| Formula | Symmetry | Case | Theory | Result |
|---|---|---|---|---|
| SrTiAs2O8 | C2/c | - | hybrid DFT (HSE06) | calculated smallest direct gap 4.380 eV |
| TiIn | #123 | - | DFT-LDA | electronic DOS in a window of about ±0.2 eV centered on the Fermi energy 1.307 states/eV per atom; Fermi velocity averaged over the Fermi surface 2.729 10⁵ m/s |
| CaIn2Te4 | #97 | - | DFT (PBEsol) | V/N 32.6 A^3/atom |
| NaAgBaCoV2O8 | P3m1 | - | rMS-RPBEl | net magnetic moment μ 0.21 μ_B/atom |
| H5NCl2 | Imm2 | +5.4% shear strain between [010] and [001] | HSE06+BSE | electron–hole binding energy of the lowest direct excitonic state 1.193 eV; energy of the first bright exciton 5.680 eV; RI at 589 nm (incl. excitons) 1.685 |
| Co3AgAl4 | #123 | - | AM05 | electronic DOS in a window of about ±0.2 eV centered on the Fermi energy 0.501 states/eV per atom |
| BaCaMg4As4 | #67 | - | DFT (r2SCAN) | density 3.874 g/cm3; mean nearest-neighbor separation 2.787 Å; lattice parameter a 6.028 Å; b-axis length 13.57 Å; unit-cell parameter c 12.04 Å; As-site bond length averaged over the 4 nearest neighbours 2.657 Å |
| WMoS2Te2 | #160 | - | TASK | average electron effective mass 0.94 m_0 |